With r²SCAN, we obtain for AgAl2ITe3 [No. 8] a mass density of 4.719 g/cm³, an average distance from each atom to its closest neighbor of 2.625 Å, a unit cell dimension a of 14.27 Å, a b-axis length of 4.237 Å, a c-axis lattice parameter of 7.909 Å and a lattice parameter β (conventional cell) of 98.80 deg.
Calculations on ordered Ba0.5Sr0.25Ca0.25 [No. 99] with optB88-vdW (remark: without LO-TO splitting) yield a highest-frequency Γ mode without LO–TO splitting of 124 cm⁻¹.
Calculations on Cu3Sn [P63/mmc] (+3% biaxial strain in the (11-20) plane) with BEEF-vdW yield a lowest optical-branch frequency at the BZ center (negative for an imaginary mode) of 75.22 cm⁻¹.
With HISS+SOC, we obtain for As2LaPd2 [No. 69] a volume per atom of 19.2 A^3/atom.
With r²SCAN, we obtain for ZnGeO3 (zinc metagermanate) [No. 12] (constrained to the ZnSnO3 lattice) an average distance from each atom to its closest neighbor of 1.895 Å and an average distance from the Ge site to its 6 nearest neighbors of 2.023 Å.
With HSE06, we obtain for ordered TaW0.5Mo0.5 [No. 99] a theoretical E_g of 0.00 eV.
Calculations on ZnNiH3 [Pm-3m] with PBEsol+DMFT yield a largest lasting magnetic moment of any d shell in the paramagnetic regime of 0.039 Bohr magnetons, a largest instantaneous d-shell moment m_inst of 0.941 Bohr magnetons and a quasiparticle mass enhancement of 1.086.
Calculations on Rb2AuF [R-3m] with GAM yield a lowest optical-branch frequency at the BZ center (negative for an imaginary mode) of 53.44 cm⁻¹, an average high-frequency dielectric constant of 3.242, a long-wavelength refractive index n_∞ averaged over polarisation directions of 1.800 and a birefringence (n_e − n_o) of -0.173.